{"formula": "Ni-site Mg at the [1-10] symmetric tilt Σ3 (112) grain boundary in CsCl-type NiAl", "case": "solute swapped for a Ni atom 1.3 Å from the plane of the boundary, one per 0.80 nm² of boundary area", "xc": "r2SCAN meta-GGA", "remark": "not checked against measurements", "segregation energy from a substitutional site in bulk NiAl (negative if bound) [eV]": -0.47}